{"compound": "InGaZnO4 in the amorphous phase", "system": "Zn atom (neighbours O at 1.87 and 1.95 Å; H at 1.96 Å; nearest metal Ga at 2.54 Å; 1.85 Å from the defect) at an O vacancy holding one H (charge 0; as H on metal; the missing O was bonded to 1 Ga and 2 Zn; nearest metals Zn at 1.9 Å, Ga at 1.9 Å, Zn at 2.2 Å, Ga at 2.8 Å and Zn at 2.9 Å)", "method": "HSE06 on r2SCAN geometries", "remark": "not checked against measurements; a learned potential made the glass; the structure isn't a minimum in HSE06; the isotropic part lacks core polarization; this form is never the stable one in HSE06", "A_iso(⁶⁷Zn) [MHz]": 321, "principal ⁶⁷Zn HFCC (smallest in magnitude) [MHz]": 306, "intermediate-magnitude principal value of the ⁶⁷Zn hyperfine tensor [MHz]": 310, "principal ⁶⁷Zn HFCC (largest in magnitude) [MHz]": 348}
{"compound": "a-InGaZnO (In:Ga:Zn = 1:3:6)", "system": "Zn atom (neighbours O at 1.95, 1.96, 1.96 and 2.13 Å; nearest metal Ga at 2.88 Å; 3.63 Å from the defect) at an O vacancy (charge +1; the missing O was bonded to 1 In, 2 Ga and 1 Zn; nearest metals Ga at 1.7 Å, Zn at 1.9 Å, In at 2.5 Å, Ga at 2.7 Å and Ga at 3.0 Å)", "method": "HSE06 on r2SCAN geometries", "remark": "not checked against measurements; a learned potential made the glass; it may ionize in a larger cell; the isotropic part lacks core polarization; this form is never the stable one in HSE06", "A_iso(⁶⁷Zn) [MHz]": 33.0, "principal ⁶⁷Zn HFCC (smallest in magnitude) [MHz]": 32.2, "intermediate-magnitude principal value of the ⁶⁷Zn hyperfine tensor [MHz]": 32.5, "principal ⁶⁷Zn HFCC (largest in magnitude) [MHz]": 34.3}